Simulation summary

| Crystal | Space group | System | Functional | Remark | ⁴⁵Sc isotropic hfc constant [MHz] | ⁴⁵Sc dipolar hyperfine coupling constant T (A∥ = a_iso + 2T) [MHz] |
|---|---|---|---|---|---|---|
| hafnium zirconate | Pc | Sc–Sr defect pair (ScHf–SrHf), polar orthorhombic phase, Hf and Zr in alternate (001) planes, charge 0, spin 1/2, about C1 symmetry, nucleus: Sc with 7 O at 2.02 to 2.27 Å, part of the defect, 3.75 Å from the atom with the most spin | HSE06 | transition-metal guests' couplings missed their lab check; a lower, rearranged state exists | -0.01 | 0.26 |
| wurtzite GaN | P63mc | B on Ga's site next to Sc on Ga's site, charge +1, spin 1/2, about Cs symmetry, nucleus: Sc with 4 N at 2.05 to 2.16 Å, part of the defect, 3.17 Å from the atom with the most spin | PBEsol on HSE06 geometries | transition-metal guests' couplings missed their lab check | -0.74 | 0.24 |